Formula, Symmetry, Method, Result
monoclinic La₄PtSe₂S, "P2/m, no. 10", r²SCAN+rVV10, "electrons per atom (filled shells, Se 4p) 4.5; band centre from the Fermi level (filled shells, Se 4p) -4.08 eV; electrons per atom (filled shells, S 3p) 4.5; band centre from the Fermi level (filled shells, S 3p) -4.41 eV"
hexagonal ScPdSn, "P6̄2m, no. 189", r2SCAN, mean Bader charge (Sc) 1.55 e; mean Bader charge (Pd) -0.94 e; mean Bader charge (Sn) -0.61 e